Calculated properties

An O atom (bonded to 1 In, 1 Ga and 1 Zn; 3.07 Å from the defect) at an O vacancy (charge 0; the missing O was bonded to 2 In and 1 Ga; nearest metals In at 1.6 Å, Ga at 1.7 Å, In at 2.2 Å, In at 3.1 Å and Zn at 3.5 Å) in amorphous In-Ga-Zn oxide (In:Ga:Zn = 3:1:1) was studied in LAK on r2SCAN geometries (remark: such values missed their lab check; a learned potential made the glass; the sign means little, as η is near 1), where its C_Q(¹⁷O) equals 3.95 MHz.
Within LAK on r2SCAN geometries, an O atom (bonded to 4 In; to 3 In and 1 Ga without the defect; 2.25 Å from the defect) at an O vacancy (charge +2; the missing O was bonded to 2 In and 1 Ga; nearest metals In at 2.0 Å, In at 2.3 Å, Ga at 2.5 Å, In at 3.1 Å and In at 3.4 Å) in amorphous oxide with a metal composition of In:Ga:Zn = 2:1:1 (remark: such values missed their lab check; a learned potential made the glass; includes a lasting rearrangement of the glass) is found to have a C_Q(¹⁷O) of -1.21 MHz.